Simulation summary

Calculations on HfCp(NMe2)3 adsorbed on hydroxylated hexagonal La2O3(0001), with 10.0 OH per nm² (molecularly adsorbed at 0.83 per nm²) with r2SCAN+rVV10 (remark: not checked against measurements; one of several forms of this termination; the surface is metastable, as it has a lower form) yield an E_slab+ads − E_slab − E_ads,free of -1.36 eV.